crystal & case & method & result \\
\hline
O at an interstitial site in the Σ9(114)[1$\bar{1}$0] symmetric tilt grain boundary of bcc Mo & one O atom per 0.21 nm² of boundary, pulled along its normal at 0 K with the lateral lattice held, 36-site bicrystal 4.5 Å across at its narrowest with boundaries 14 Å apart, strain counted from the clean bicrystal's length, tension positive & RPBE & tensile stress at 0% strain -6.7 GPa; tensile stress at 3% strain 4.1 GPa; tensile stress at 6% strain 12.9 GPa; tensile stress at 9% strain 16.2 GPa; tensile stress at 12% strain 18.6 GPa; tensile stress at 13.5% strain 19.9 GPa \\
bcc W bicrystal with interstitial O at its Σ3 (111)[1$\bar{1}$0] symmetric tilt boundary & one O atom per 0.17 nm² of boundary, pulled along its normal at 0 K with the lateral lattice held, 30-site bicrystal 4.5 Å across at its narrowest with boundaries 14 Å apart, strain counted from the clean bicrystal's length, tension positive & PBEsol & tensile stress at 0% strain -4.1 GPa; tensile stress at 3% strain 9.3 GPa; tensile stress at 6% strain 18.5 GPa; tensile stress at 7.5% strain 21.5 GPa; tensile stress at 8.25% strain 22.8 GPa; tensile stress at 9% strain 15.7 GPa \\